* ThRu₃B₂ (P6/mmm, #191), neutral ruthenium-on-boron antisite, periodic cell with 36 atoms: DFT (PBEsol) near-Fermi-level density of states (DOS, window half-width ≈ 0.4 eV) 0.642 states/eV per atom
* Fe2VN3 (P3m1), Mn substituting for V, 1 in 4: DFT (PBEsol) near-Fermi-level density of states (DOS, window half-width ≈ 0.4 eV) 0.716 states/eV per atom, spin polarisation near the Fermi level -3.86 %, largest local spin magnetic moment μ_spin 1.333 Bohr magnetons
* antiperovskite Sc₃AlC (Pm3̄m, #221), neutral carbon-on-aluminum antisite, periodic cell with 40 atoms: LAK near-Fermi-level density of states (DOS, window half-width ≈ 0.4 eV) 0.218 states/eV per atom
* Nb₂CP (P6₃/mmc, #194), neutral phosphorus-site vacancy, periodic cell with 32 atoms: r2SCAN meta-GGA near-Fermi-level density of states (DOS, window half-width ≈ 0.4 eV) 0.365 states/eV per atom
* Sr₂TiNbO₆ (P4/mmm, #123), lead atom occupying a titanium lattice site, on 1 of 4 sublattice sites: r2SCAN meta-GGA near-Fermi-level density of states (DOS, window half-width ≈ 0.4 eV) 0.170 states/eV per atom
* TaW2MoSe8 (P3m1), Bi substituting for W (site 2 of 2), 25% Bi: r2SCAN+rVV10 near-Fermi-level density of states (DOS, window half-width ≈ 0.4 eV) 0.268 states/eV per atom
* LiRuGa₂ (Fm3̄m, #225), silver atom occupying a lithium lattice site, on 1 of 8 sublattice sites: DFT-LDA near-Fermi-level density of states (DOS, window half-width ≈ 0.4 eV) 0.408 states/eV per atom
* In₂NAs (P4̄m2, #115): RPBE (remark: doubtful) near-Fermi-level density of states (DOS, window half-width ≈ 0.4 eV) 0.124 states/eV per atom
* HfTa₄C₅ (R3̄m, #166), niobium atom occupying a hafnium lattice site, on 1 of 4 sublattice sites: r2SCAN meta-GGA near-Fermi-level density of states (DOS, window half-width ≈ 0.4 eV) 0.282 states/eV per atom
* MgLaGa (P31m), neutral Mg-on-La antisite, 27-atom cell: r2SCAN meta-GGA near-Fermi-level density of states (DOS, window half-width ≈ 0.4 eV) 0.412 states/eV per atom
* TiNbGe₄ (F222, #22), tantalum atom occupying a titanium lattice site, doped with 16.7% tantalum: DFT (PBEsol) near-Fermi-level density of states (DOS, window half-width ≈ 0.4 eV) 0.361 states/eV per atom
* La₅Pb₃ (P6₃/mcm, #193), strontium atom occupying a lanthanum lattice site (8-fold site), on 1 of 20 sublattice sites: r2SCAN meta-GGA near-Fermi-level density of states (DOS, window half-width ≈ 0.4 eV) 0.813 states/eV per atom